Calculated properties

Cl-terminated Si(100)-(2×1), one Cl per dimer atom, etch step (*Ge)SiCl3 + Cl(g) → *Ge• + SiCl4(g) (Cl• breaking the last Si-Ge back bond, from the Si side; once the site has reacted with 2 Cl2; Ge in place of three of the site's Si neighbours), A = 1.18 nm² per surface cell | r2SCAN+rVV10 (remark: includes the strain of a crowded layer) | Si-Cl separation at the saddle point (bond formed in the reaction): 3.01 Å | silicon-germanium distance in the transition-state geometry, for the bond that breaks: 2.76 Å | lower bound on the barrier's imaginary frequency along the reaction coordinate at the transition state: 269 cm-1